Si-terminated NbSi$_2$(10-12) with one Si atom in the surface plane replaced by Ta was studied in r²SCAN+rVV10 on rescaled rev-vdW-DF2 geometries (remark: the same calculation in rev-vdW-DF2 missed its lab check on pure metals), where its E$_f$(Ta_Si) with respect to solid Ta and Si equals 2.33 eV and its E$_{seg}$ (vs. equivalent site 4.1 Å deep, negative when this site is preferred) equals 0.50 eV.

Within ωB97X-D3(BJ), the MoCl$_3$···SiH$_3$Cl product complex formed by gas-phase abstraction from MoCl$_4$ by SiH$_3$ (quartet state) is found to have a S$_{rel}$ (298 K, 1 bar, separated reactants as zero) of -117.7 J/(mol K), a net charge of the first reactant fragment from Hirshfeld population analysis of -0.16 e and a net unpaired spin population on the atoms from the first reactant of 2.98.

Within ωB97M-V/C-PCM//B3LYP-D4, Ge-H oxidation of Ge(OH)$_3$-H by H$_2$O$_2$(aq) (3 additional explicit water molecules, 1 M etchant, stepwise oxidation) (remark: this method missed its lab check; the change with temperature is unreliable; probably too high, as this functional overestimates saddles with a long O-O bond; ωB97M-V's barriers for Ge and SiGe are far above those from measured etch rates) is found to have a per-bond log10 TST rate (rate in s⁻¹) for 1 M etchant at T = 80 °C of -8.7.

Within optB88-vdW//r²SCAN+rVV10, the reaction O-H* + MoO2Cl2 → O-MoO2Cl* + HCl at a full inhibitor layer of ethanol (bound by EtOH + OH* → C2H5O* + H2O; 4.1 per nm²), less one molecule per cell, on non-crystalline TiO$_2$ with 4.1 surface OH groups per square nanometer (cell footprint 1.46 nm²) (remark: not checked against measurements; from a constrained structure, not a true saddle; one patch of a glass that a learned potential made; the products lie above the transition state) is found to have a TS energy relative to separated reactants of -0.28 eV and a change in transition-state energy on inhibition, inhibited minus uninhibited, most favourable site on each surface of 0.50 eV.

Within r²SCAN, an O atom (bonded to 2 Ga and 1 Zn; 3.92 Å from the defect) at interstitial H (charge -1; as H on metal; nearest metals Zn at 1.7 Å, Zn at 1.8 Å, Zn at 3.5 Å, Ga at 3.6 Å and In at 3.7 Å) in low-density amorphous InGaZnO$_4$ (5.24 g/cm³) (remark: not checked against measurements; a learned potential made the glass; usually not the lowest form at this charge; includes a lasting rearrangement of the glass; without the cell's charged background, about 0.2 eV higher per unit of positive charge; with the core hole its sign may differ) is found to have an initial-state O 1s core-level binding energy shift relative to the O average in the defect-free film of 0.08 eV and an initial-state oxygen 1s core-electron binding energy minus that of the same atom without the defect of -0.14 eV.

The reaction Mo(CO)6 → Mo(CO)5* + CO at a full inhibitor layer of 2,2,6,6-tetramethyl-3,5-heptanedione (enol) (bound by Hthd + OH* → C11H19O2* + H2O; 1.4 per nm²), less one molecule per cell, on non-crystalline SiO$_2$ with 4.1 surface OH groups per square nanometer (lateral cell area 1.45 nm², under 10 Pa of gas) was studied in transition-state theory on rev-vdW-DF2//r²SCAN+rVV10 (remark: not checked against measurements; from a constrained structure, not a true saddle; one patch of a glass that a learned potential made; the slab has a lower form; with estimated vibrations), where its log10 of the net rate per site in s⁻¹ at 150 °C, for this reaction in the absence of competing ones equals -9.9, its log10 of the net rate per site in s⁻¹ at 250 °C, for this reaction in the absence of competing ones equals -8.1 and its log10 of the net rate per site in s⁻¹ at 350 °C, for this reaction in the absence of competing ones equals -6.8.

Within HISS, an O vacancy near the interface of amorphous SiO2 on amorphous InGaZnO4 (1.2 Å into the amorphous InGaZnO4 from interface 2, total charge +2, reaction: H in the O vacancy + H on a nearby anion → the vacancy + H2) (remark: one path at one site in one model; the bonds that change differ from those named; an end point may not be fully relaxed; may include a change elsewhere in the stack; more than one step, with one saddle converged; the reactants have a lower arrangement; not checked against measurements) is found to have an E$_{TS}$ − E$_{IS}$ of 0.92 eV.

polar orthorhombic (Pca21) HfO2 with Cd on 3.12% of the cation sites and compensating vacancies on 1.56% of the O sites (stress-free, one quasi-random Hf31CdO63 cell, uniform polarization reversal through the tetragonal structure) was studied in r²SCAN+rVV10, where its transition-state cell volume normalised by the number of cation sites equals 33.28 Å^3 and its calculated band gap E$_g$ (at the transition state) equals 4.1 eV.

the aqueous cleavage of the Si-C bond of Si(OSiH3)(OH)2-CH3 (a cluster model of a low-k organosilicate) by HF2⁻ (3 further explicit waters, etchant at 1 mol/L, associative path) was studied in LC-ωPBE-D3(BJ)/SMD//B3LYP-D4 (remark: this method missed its lab check; the change with temperature is unreliable), where its per-bond log10 TST rate (rate in s⁻¹) for 1 M etchant at T = 80 °C equals -12.2.

Within CCSD(T)//ωB97X-D3(BJ), gaseous Mo(dmae) (name: (2-dimethylaminoethoxo)molybdenum) (remark: not checked against measurements; spin-contaminated) is found to have an electron affinity at the fixed neutral geometry of 0.28 eV.

Within B3LYP-D4/C-PCM with 12 explicit outer waters, the aqueous [Co(NH$_3$)$_4$(OH)(H$_2$O)]²⁺ ion (octahedral coordination, spin singlet) is found to have a mean cobalt–ammonia bond length of 1.963 Å, an average Co–OH bond length of 1.909 Å, a mean bond length ⟨Co–O$_w$⟩ of 1.985 Å, a number of solute–H···OH₂ hydrogen bonds to the outer waters of 9 and a number of H-bonds accepted by the solute from the outer waters of 2.

the aqueous equilibrium [Mg(NH3)(H2O)5]²⁺ ⇌ [Mg(NH3)(OH)(H2O)4]⁺ + H⁺ was studied in ωB97M-V/C-PCM//B3LYP-D4 with no outer waters and a literature proton hydration energy (remark: the same calculation in ωB97M-V/SMD missed its lab check), where its −log K$_a$ at 25 °C equals 10.8.

Within r²SCAN ΔSCF, interstitial H next to interstitial H in beta-Ga2O3 (C2/m) (charge 0, atom: Ga with 6 O at 1.93 to 2.05 Å, 2.4 Å from the defect) (remark: such values missed their lab check, which had only other elements) is found to have a ΔE$_B$(Ga 2p) relative to the same site in the perfect lattice of 0.07 eV, a ΔE$_B$(Ga 2p) relative to the perfect-crystal Ga site average of 0.03 eV, a Ga 2p BE shift due to initial-state effects, relative to the same lattice site in the pristine bulk of 0.09 eV and a ΔE$_B$(Ga 2p) due to final-state effects (vs. the same site in the pristine host) of -0.02 eV.

3-atom In cluster on the Al(111) surface (lowest-energy structure found, unreacted with the surface) was studied in RPBE (remark: the same calculation in r2SCAN+rVV10 missed its lab check), where its energy gain per atom on clustering of isolated adatoms (positive if clustering is favorable) equals 0.09 eV, its E_(N−1) + E$_1$ − E$_N$ (adsorbed clusters and isolated adatom) equals 0.17 eV and its binding energy per atom relative to free atoms (positive = bound) equals 2.00 eV.

Within r²SCAN, Cr replacing Ag at the peak of the γ-surface path for a 1/6[11-2] displacement on (111) in Ag (Fm-3m, no. 225) is found to have a magnetic moment of the chromium atom on the lattice site closest to the fault of 4.06 μB and a μ(Cr) far from the fault of 4.04 μB.

the gas-phase dissociative ionization e⁻ + Ru(EtCp)Me → Ru(EtCp)⁺ + CH3 + 2 e⁻ was studied in B2GP-PLYP-D3(BJ)//ωB97X-D3(BJ) (remark: not checked against measurements), where its thermochemical threshold at 0 K equals 8.41 eV.